Calculated properties

Crystal & System & Functional & Remark & Result \\
\hline
amorphous InGaZnO4 & In atom (bonded to 5 O and 1 H; to 5 O without the defect; 2.24 Å from the defect) at an O vacancy holding one H (charge -1; as H on metal; the missing O was bonded to 2 Ga and 1 Zn; nearest metals In at 2.0 Å, In at 2.1 Å, In at 2.4 Å, Ga at 2.8 Å and Ga at 3.5 Å) & r²SCAN & such values missed their lab check, which had only other elements; a learned potential made the glass; it may ionize in a larger cell; metals trap two of the electrons, and in HSE06 such forms are almost never as stable as charge +1 & ¹¹⁵In quadrupolar coupling constant C_Q -169 MHz; quadrupole asymmetry parameter η 0.51 \\
low-cristobalite SiO₂ (101) facet terminated by single silanols at 4.9/nm² & Nb atom (bonded to 5 Cl, and to O of the surface) of intact adsorbed NbCl5, θ = 0.61 nm⁻² & PBEsol ΔSCF on r2SCAN+rVV10 geometries & its lab check passed, but had no case like this; its calibration, in a metal, may not carry over; less sure for a transition metal in a compound & Nb 3d5/2 binding energy (referenced to the vacuum level of the adsorbate-free surface, calibrated to one measured line) 213.29 eV \\